When Y2OI2 in C2/m is calculated with MACE-MPA-0 (machine-learned potential) (remark: doubtful: it includes the strain energy of another functional's geometry), the ΔH_f is -2.1 eV atom⁻¹.

When AuCu4Zn4 in I4/mmm is calculated with SevenNet-l3i5 (machine-learned potential), the ΔH_f is -0.1 eV atom⁻¹.

When NaAlP2Se6 in C2 is calculated with r2SCAN+D3(BJ), the ΔH_f is -0.6 eV atom⁻¹.

When Ti3Ir2CoGa2Al in Amm2 is calculated with MS-PBEl (remark: doubtful: it includes the strain energy of another functional's geometry), the ΔH_f is -0.8 eV atom⁻¹.

We ran SevenNet-l3i5 (machine-learned potential) on Sc4ZrTi6Mn5P8 in Cmm2 and found that its ΔH_f is -1.0 eV atom⁻¹.

We ran PBEsol on Cu4Ga3FeS8 in C2 (remark: doubtful: it relaxed to a cell whose proportions differ from the given one's by over 8%) and found that its ΔH_f is -0.5 eV atom⁻¹.

We ran r2SCAN on InGaNb2O8 in P2 and found that its ΔH_f is -2.6 eV atom⁻¹.

When In3Te2 in R-3m is calculated with PBEsol, the ΔH_f is -0.2 eV atom⁻¹.